DFT results

tetragonal Ag3Ga2AlSe6 (1 1 0) surface (No. 82), 3 Se termination above Ag3Ga3, from the bulk band edges; r2SCAN; electron affinity: 4.63 eV
1T-TiS2 (P-3m1), F on S's site; HSE06; charge-state transition level (+1/0) referenced to the VBM: 0.62 eV; charge-state transition level (+1/0) under the CBM: 0.00 eV
Na1 Se2 Sm1 (R3̄m, rhombohedral), Mg dopant on a Sm site, in the growth limit that most favours this defect; r2SCAN+rVV10 with HSE06 band edges; formation energy in the +1 charge state with the Fermi level at the valence band maximum: 0.87 eV; formation energy in the 0 charge state with the Fermi level at the valence band maximum: 0.91 eV; formation energy in the -1 charge state with the Fermi level at the valence band maximum: 1.30 eV
tetragonal FeNi3 (No. 139), Ni hopping between interstitial positions, path: the easiest; r2SCAN on a learned potential's paths; migration barrier: 0.30 eV
Ba7Sn(BO3)6 (R-3), (10-11) surface, ending in Ba over 2 O, from the bulk band edges; r2SCAN; electron affinity: -0.12 eV
cubic SiAs4Se8 (No. 216), Se_As center; r2SCAN+rVV10 with HSE06 band edges; charge-state transition level (+1/0) referenced to the VBM: 0.61 eV; charge-state transition level (+1/0) under the CBM: 0.42 eV; charge-state transition level (0/-1) referenced to the VBM: 0.78 eV; charge-state transition level (0/-1) under the CBM: 0.25 eV
tetragonal BaHo2PdO5 (No. 127), V_Ho^0 center, Ho-rich; r2SCAN; defect formation energy: 11.49 eV
tetragonal manganese gallium sulfide (No. 82); r2SCAN; net spin moment: 0.00 μ_B/atom
epsilon-trinickel nitride, V_Ni^0 center, Ni-rich; r2SCAN; defect formation energy: 0.76 eV
wolframite-type scandium orthotantalate, Ta_Sc center; DD-RSH-CAM; zero-phonon transition energy for hole capture by the q = +1 defect: 5.12 eV; lattice reorganization energy λ (h⁺ capture, initial q = +1): 1.02 eV; average phonon energy for hole capture in charge state +1: 92 meV; Huang–Rhys factor S (lower bound, hole capture, q = +1): 11.1; classical hole capture barrier (q = +1): 4.14 eV; emission peak energy for radiative hole capture in charge state +1: 4.11 eV
orthorhombic barium digermanide (0 0 1) surface, Ba termination above 2 Ge; r2SCAN; E_surf: 0.45 J/m²
monoclinic hafnium dioxide, nearest-neighbor Cu_i–La_Hf pair; r2SCAN; metastable charge-state transition level (0/-1) referenced to the VBM: 4.34 eV; metastable charge-state transition level (-1/-2) referenced to the VBM: 3.98 eV
CoB2O4 (C2/c), (100) surface, ending in B over 2 O, from the bulk band edges; HSE06; valence band maximum below the vacuum level: 6.95 eV
tetragonal LaPd2SbP (1 0 0) surface (No. 129), LaPd2SbP termination above LaPd2SbP; r2SCAN; isotropic part of the surface stress tensor (positive for tension): 1.6 N/m
hexagonal K3Mo2Br9 (0001) surface (No. 176), K termination above 3 Br, from the bulk band edges; r2SCAN+U+rVV10; electron affinity: 3.39 eV
Yb2(C2O4)(HPO3)2·4H2O (P-1), (01-1) surface, ending in H over OH, from the bulk band edges; HSE06; valence band maximum below the vacuum level: 8.70 eV
Ba(AsF6)(BF4) (Pnma), (001) surface, ending in half a plane of F over 2 F, As, half a plane of F and 2 F, from the bulk band edges; r2SCAN; electron affinity: 3.48 eV
t-zirconium oxide, La_Zr center, in the growth that favours it most; r2SCAN with HSE06 band edges; formation energy in the 0 charge state with the Fermi level at the valence band maximum: 2.74 eV; formation energy in the -1 charge state with the Fermi level at the valence band maximum: 3.67 eV
orthorhombic Mg3WN4 (No. 31), N_W center; HSE06; charge-state transition level (+3/+2) referenced to the VBM: 0.99 eV; charge-state transition level (+3/+2) under the CBM: 3.83 eV; charge-state transition level (0/-1) referenced to the VBM: 2.63 eV; charge-state transition level (0/-1) under the CBM: 2.19 eV
Zn2V0.5P1.5O7 (No. 12), random solid solution; r2SCAN (remark: The cell didn't keep the structure that is given, since its atoms lie 0.31 Å (rms) from their sites, so its values are those of a distorted form); heat of formation: -2.20 eV/atom
Mo0.875Cr0.125Te2 (No. 194), random solid solution; r2SCAN+rVV10; heat of formation: -0.28 eV/atom
NdRe2 Laves phase (10-10) surface, Nd2Re termination above 2 Re; r2SCAN; outward displacement of the outermost Nd atoms relative to the slab centre: 0.22 Å; outward displacement of the outermost Re atoms relative to the slab centre: -0.41 Å
tetragonal hafnium orthosilicate (No. 141), nearest-neighbor Y_Hf–La_Hf pair; HSE06 (remark: a lower state of La_Hf–Y_Hf(+1) may be missing); pair binding energy ((La_Hf–Y_Hf)^+1 from La_Hf^+1 + Y_Hf^0, positive if bound): 0.12 eV
Sr2P2S6 (P21/c), neutral S vacancy, site 4e at 0.36 0.5 0.26, S-rich; r2SCAN; unrelaxed defect formation energy: 1.75 eV; net moment change: 0.0 μB